{"compound": "Sr2CaNi9", "space_group": "R3m, no. 160", "method": "PBEsol+DMFT", "largest long-lived d-shell local moment in the paramagnetic state [μB]": 0.286, "maximum short-time (τ = 0) d-shell moment [μB]": 0.980, "effective mass enhancement": 2.017}
{"compound": "CuMn2Sn2", "space_group": "Pmma, no. 51", "method": "PBEsol+DMFT", "largest long-lived d-shell local moment in the paramagnetic state [μB]": 2.924, "maximum short-time (τ = 0) d-shell moment [μB]": 3.223}
{"compound": "W2Ag2CuAl3", "space_group": "P4mm, no. 99", "system": "vanadium on the tungsten site (next to 4 Ag, 4 Al and 4 Cu), 1 in 8", "method": "PBEsol+DMFT", "largest long-lived d-shell local moment in the paramagnetic state [μB]": 2.845, "maximum short-time (τ = 0) d-shell moment [μB]": 3.184}
{"compound": "FeCo3Pt", "space_group": "P21/m, no. 11", "system": "(010) facet, 3.6 Å film", "method": "PBEsol+DMFT", "largest long-lived d-shell local moment in the paramagnetic state [μB]": 2.882, "maximum short-time (τ = 0) d-shell moment [μB]": 2.999}